Within LAK, rhombohedral CuAlO₂ in R3̄m is found to have a median energy of optical excitations of 7.679 eV.
Within DFT (PBEsol), tetragonal Sr₂HfS₄ in I4/mmm (using the Ba₂HfS₄ cell parameters) is found to have a median energy of optical excitations of 4.340 eV.
Within r2SCAN meta-GGA, RbK2CuSe2 in I4/mmm is found to have a median energy of optical excitations of 5.522 eV.
Within HSE06 hybrid DFT, rhombohedral NaAgGa₂O₄ in R3̄m (2/2 superlattice) is found to have a median energy of optical excitations of 7.712 eV.